(111)-oriented silicon in which every top surface atom carries one H atom, etch step (*Si)GeH2(OH) + HCl(g) → *SiH + GeH2Cl(OH)(g) (HCl breaking the last Ge-Si back bond), 1.15 nm² cell by HSE06-D3(BJ)//r2SCAN+rVV10 (remark: not checked against measurements) -> E_ads of the reactant (negative if bound) -0.44 eV, net energy change from isolated reactants to isolated products -0.19 eV, energy of reaction from infinitely separated reactants to surface-bound products prior to desorption -0.49 eV, desorption energy of the gas-phase product 0.31 eV